{"compound": "GeGa2O4", "space_group": "Ama2", "method": "MACE-MPA-0 (machine-learned potential)", "remark": "without LO-TO splitting", "top optical phonon [cm-1]": 805}
{"compound": "ordered Ba0.5Sr0.25Ca0.25", "space_group": "Cmm2", "method": "PET-MAD-S 1.6 (machine-learned potential)", "remark": "without LO-TO splitting", "top optical phonon [cm-1]": 119}
{"compound": "AlIrOsHf", "space_group": "F-43m", "method": "PET-OMAD-S+D3(BJ) (machine-learned potential)", "remark": "without LO-TO splitting", "top optical phonon [cm-1]": 299}
{"compound": "fluorite-type CoSi2", "system": "+6.75% shear strain between [110] and [001]", "method": "GFN1-xTB (tight binding)", "remark": "without LO-TO splitting", "top optical phonon [cm-1]": 349}
{"compound": "Sr2Sb2O2S3", "space_group": "C2/m", "method": "GGA-PBEsol", "remark": "without LO-TO splitting", "top optical phonon [cm-1]": 622}
{"compound": "MgZn3S3Te", "space_group": "P3m1", "method": "GGA-PBEsol", "remark": "without LO-TO splitting", "top optical phonon [cm-1]": 385}
{"compound": "NbCoSi", "space_group": "F-43m", "method": "LDA", "remark": "without LO-TO splitting", "top optical phonon [cm-1]": 343}
{"compound": "VCs2I3F", "space_group": "Immm", "system": "+3% uniaxial strain along [010]", "method": "r²SCAN", "remark": "without LO-TO splitting", "top optical phonon [cm-1]": 280}
{"compound": "HgInAlTe4", "space_group": "I-4", "method": "HISS+SOC", "remark": "without LO-TO splitting", "top optical phonon [cm-1]": 324}
{"compound": "AlGaNP", "space_group": "R3m", "method": "GGA-PBEsol", "remark": "without LO-TO splitting", "top optical phonon [cm-1]": 666}
{"compound": "CoRuZrSc", "space_group": "P4mm", "method": "GGA-PBEsol", "remark": "without LO-TO splitting", "top optical phonon [cm-1]": 308}
{"compound": "AlCuTa2", "space_group": "I4/mmm", "method": "HSE", "remark": "without LO-TO splitting", "top optical phonon [cm-1]": 355}